Simulation summary

Within PBEsol, intermetallic Ag2NiAl3 (P4/mmm, tetragonal) is found to have a ΔH_f of -0.26 eV per atom. intermetallic MnInCd (Pmmm, orthorhombic) was studied in PBEsol (remark: doubtful), where its lattice constant c equals 5.811 angstrom. cadmium zinc selenide (CdZn3Se4) (P-4m2, tetragonal) was studied in PBEsol, where its lowest zone-centre optic mode frequency (negative when imaginary) equals 43.81 cm^-1. Within LDA, BiSb3S2Te4 (R3m, rhombohedral) is found to have an atomic volume of 28.3 Å³ per atom.